Computed values

According to HISS, a regular C-C bond with added F near the interface of SiO2 on the polar faces of 4H-SiC (model 4) (1.1 Å into the 4H-SiC from interface 1, the Si face, (0001), of 4H-SiC against SiO2) (remark: one site in one model; a metastable level in HSE06; the passivant doesn't stay bonded at the defect; the defect moves or rebonds away from this site; the same calculation in HSE06 missed its lab check) has an E(+1/0) − EV in terms of the 4H-SiC valence band edge of 1.67 eV and an E(0/-1) − EV in terms of the 4H-SiC valence band edge of 1.18 eV.